## Ru (0001), bare, reaction Ru(tmm)(CO)3 → C7H5O3Ru* + H* (by C-H scission; Ru(tmm)(CO)3 = tricarbonyl(trimethylenemethane)ruthenium) at a full inhibitor layer of butylsilane (bound by SiH3(nBu) → SiC4H10* + H2; 6.3 per nm²), 1.57 nm² slab cell, gas phase at 10 Pa
transition-state theory on rev-vdW-DF2//r²SCAN+rVV10 results
remark: not checked against measurements; a surface atom is drawn up, over an unknown barrier; from a constrained structure, not a true saddle; the final products' energy is unknown; the reference layer relaxed to a lower form; with estimated vibrations
log10 of the net rate per site in s⁻¹, ignoring competing reactions (150 °C): -97.9
log10 of the net rate per site in s⁻¹, ignoring competing reactions (250 °C): -79.5
log10 of the net rate per site in s⁻¹, ignoring competing reactions (350 °C): -66.9

## amorphous MoO₃ with an OH density of 4.1 nm⁻², as a model of native Mo oxide, reaction O-H* + Ru(tmm)(CO)3 → O-Ru(CO)3(tmm·H)* (Ru(tmm)(CO)3 = tricarbonyl(trimethylenemethane)ruthenium) at a full inhibitor layer of bis(dimethylamino)dimethylsilane (bound by SiMe2(NMe2)2 + H* → SiC4H12N* + C2H7N; 2.0 per nm²), 1.46 nm² slab cell, gas phase at 10 Pa
transition-state theory on rev-vdW-DF2//r²SCAN+rVV10 results
remark: not checked against measurements; a structure isn't fully relaxed; from a constrained structure, not a true saddle; one patch of a glass that a learned potential made; the product can fall back, so it assumes a further step that takes 1 s; with estimated vibrations
log10 of the net rate per site in s⁻¹, ignoring competing reactions (150 °C): -16.5
log10 of the net rate per site in s⁻¹, ignoring competing reactions (250 °C): -15.9
log10 of the net rate per site in s⁻¹, ignoring competing reactions (350 °C): -15.5

## Cu (110), bare, reaction MoCl5 → MoCl5* (between the inhibitors) at a full inhibitor layer of aniline (bound by aniline → C6H6N* + ½ H2; 3.7 per nm²), surface cell area 1.08 nm²
rev-vdW-DF2//r²SCAN+rVV10 results
remark: not checked against measurements; the top may be a constrained point on the way into the layer
transition-state energy (relative to the separated reactants): -0.73 eV

## bare W(110), reaction ZrCp(NMe2)3 → C11H22N3Zr* + H* (by C-H scission; ZrCp(NMe2)3 = (cyclopentadienyl)tris(dimethylamido)zirconium) at a full inhibitor layer of aniline (bound by aniline → C6H6N* + ½ H2; 2.7 per nm²), less one molecule per cell,, 1.48 nm² cell
r²SCAN+rVV10 results
remark: not checked against measurements
transition-state energy (relative to the separated reactants): -0.96 eV
activation barrier (from the adsorbed state): 0.81 eV
shift of the transition-state energy by the inhibitor (inhibited less uninhibited surface, each at its best site): 2.56 eV
reaction energy (from the separated reactants to the adsorbed products): -1.92 eV

## hydroxylated monoclinic ZrO2(-111), with 4.5 bridging OH per nm², tetrakis(dimethylamido)zirconium adsorbed on a full inhibitor layer of acetylacetone (enol) (bound by Hacac + OH* → C5H7O2* + H2O; 3.0 per nm²), less one molecule per cell,, 1.33 nm² cell
r²SCAN+rVV10 results
remark: not checked against measurements; the reference layer relaxed to a lower form
molecular adsorption energy (negative if bound): -1.09 eV

## amorphous WO3 with 4.1 OH per nm² (a model of tungsten's native oxide), carrying the product of MoO2(acac)2 → MoO2(acac)* + acac*, H2 adsorbed, surface cell area 1.46 nm²
transition-state theory on rev-vdW-DF2//r²SCAN+rVV10 results
remark: not checked against measurements; one patch of a glass that a learned potential made; the precursor's own reaction is doubtful
log10 of the rate constant of molecular desorption in s⁻¹ (150 °C): 12.8
log10 of the rate constant of molecular desorption in s⁻¹ (250 °C): 12.8
log10 of the rate constant of molecular desorption in s⁻¹ (350 °C): 12.7
log10 of the rate constant of molecular desorption in s⁻¹ (450 °C): 12.7

## amorphous HfO2 with 6.7 OH per nm², carrying the product of O-H* + WF6 → O-WF5* + HF, H2 adsorbed, 1.19 nm² cell
ωB97M-V//r²SCAN+rVV10 results
remark: not checked against measurements; one patch of a glass that a learned potential made; the precursor's own reaction is doubtful
molecular adsorption energy (negative if bound): -0.16 eV

## Cu2O(100) with 5.6 bridging OH per nm² (a model of copper's native oxide), carrying the product of O-H* + Ru(dmpd)2 → O-Ru(dmpd)* + Hdmpd, reaction Ru(dmpd)* + H2 → RuH* + Hdmpd, surface cell area 1.43 nm²
r²SCAN+rVV10 results
remark: not checked against measurements; the precursor's own reaction is doubtful; the reference surface relaxed to a lower form
reaction energy (from the separated reactants to the adsorbed products): -0.31 eV
reaction energy (from the separated reactants to the separated products): 2.29 eV
reaction energy (from the separated reactants to the separated products, with the surface annealed): 1.71 eV
desorption energy of the gaseous product: 2.60 eV

## bare C54-TiSi2(001), reaction Ru(C6H6)(chd) → Ru(C6H6)* + chd* (Ru(C6H6)(chd) = (benzene)(1,3-cyclohexadiene)ruthenium), 1.57 nm² cell, gas at 10 Pa
transition-state theory on r²SCAN+rVV10 results
remark: this method missed its lab check on sticking probabilities; from a constrained structure, not a true saddle; other bonds change too; the adsorbed molecule has a nearly broken bond; the slab has a lower form; with estimated vibrations
log10 of the net rate per site in s⁻¹, ignoring competing reactions (150 °C): 2.9
log10 of the net rate per site in s⁻¹, ignoring competing reactions (250 °C): 4.1
log10 of the net rate per site in s⁻¹, ignoring competing reactions (350 °C): 4.1
log10 of the net rate per site in s⁻¹, ignoring competing reactions (450 °C): 4.1

## amorphous SiO₂ film surface with an areal OH density of 4.1/nm², HfCl4 adsorbed on a full inhibitor layer of benzoic acid (bound by PhCOOH + OH* → C7H5O2* + H2O; 3.4 per nm²), less one molecule per cell,, surface cell area 1.45 nm²
HSE06-D3(BJ)//r²SCAN+rVV10 results
remark: not checked against measurements; one patch of a glass that a learned potential made; the slab has a lower form
molecular adsorption energy (negative if bound): -1.62 eV

## bare NiSi(010), in the setting Pnma, whose b is the shortest axis, reaction Ru(EtCp)2 → Ru(EtCp)* + EtCp* (Ru(EtCp)2 = bis(ethylcyclopentadienyl)ruthenium) at a full inhibitor layer of aniline (bound by aniline → C6H6N* + H*; 2.7 per nm²), less one molecule per cell,, 1.13 nm² cell, gas at 10 Pa
transition-state theory on optB88-vdW//r²SCAN+rVV10 results
remark: not checked against measurements; from a constrained structure, not a true saddle; the slab has a lower form; with estimated vibrations
log10 of the reverse rate constant in s⁻¹ (250 °C): -4.0
log10 of the reaction probability per collision (250 °C): -5.5

## clean (100) surface of TiN, reaction Ru(EtCp)2 → C14H17Ru* + H* (by C-H scission, on the surface's metal atoms; Ru(EtCp)2 = bis(ethylcyclopentadienyl)ruthenium) at a full inhibitor layer of (dimethylamino)dimethyl(octyl)silane (bound by SiMe2(nOct)(NMe2) → SiC12H28N* + ½ H2; 1.1 per nm²), less one molecule per cell,, 1.78 nm² slab cell, gas phase at 10 Pa
transition-state theory on rev-vdW-DF2//r²SCAN+rVV10 results
remark: not checked against measurements; assumes that the H is carried off; its electronic state is in doubt; with estimated vibrations
log10 of the net rate per site in s⁻¹, ignoring competing reactions (150 °C): -5.6
log10 of the net rate per site in s⁻¹, ignoring competing reactions (250 °C): -4.8
log10 of the net rate per site in s⁻¹, ignoring competing reactions (350 °C): -4.1